{"formula": "Ba2CaO3", "sg": "P-3m1", "xc": "r2SCAN", "formation energy per atom [eV atom⁻¹]": -2.82}
{"formula": "Sc5C", "sg": "R-3m", "xc": "r2SCAN", "formation energy per atom [eV atom⁻¹]": -0.25}
{"formula": "V6GeSi", "sg": "Pm-3", "xc": "r2SCAN", "formation energy per atom [eV atom⁻¹]": -0.45}
{"formula": "Mg3NiO4", "sg": "Pm-3m", "xc": "HSE06", "formation energy per atom [eV atom⁻¹]": -2.48}
{"formula": "Rh2Ge", "sg": "Pnma", "xc": "r2SCAN", "formation energy per atom [eV atom⁻¹]": -0.47}
{"formula": "SnSb2Te4", "sg": "R-3m", "xc": "vdW-DF-cx", "formation energy per atom [eV atom⁻¹]": -0.16, "lab value": "formation enthalpy -143.6 kJ/mol, or -0.2126 eV/atom (298 K, EMF measurements)"}
{"formula": "ErBi2O4I", "sg": "P4/mmm", "xc": "r2SCAN+rVV10", "formation energy per atom [eV atom⁻¹]": -2.18}
{"formula": "Ga4GeSb2Te", "sg": "I-42m", "xc": "r2SCAN+rVV10", "formation energy per atom [eV atom⁻¹]": -0.21}
{"formula": "V3Te2", "sg": "I4/mmm", "xc": "r2SCAN+rVV10", "formation energy per atom [eV atom⁻¹]": -0.26}
{"formula": "Sc3GeSe2", "sg": "Immm", "xc": "r2SCAN", "formation energy per atom [eV atom⁻¹]": -1.61}
{"formula": "RbCu2TaSe4", "sg": "Ama2", "xc": "r2SCAN+rVV10", "formation energy per atom [eV atom⁻¹]": -0.85}
{"formula": "BaZnSn3", "sg": "I4mm", "xc": "r2SCAN", "formation energy per atom [eV atom⁻¹]": -0.40}